DFT results

Crystal	Symmetry	Method	Formation energy from the elements [eV per atom]
intermetallic ErPtGa	Pnma, orthorhombic	r2SCAN	-1.23